Simulation summary

Calculations on the (01-11) InSnSb surface in P3m1 with r2SCAN+rVV10 yield a specific surface energy of 0.48 J/m².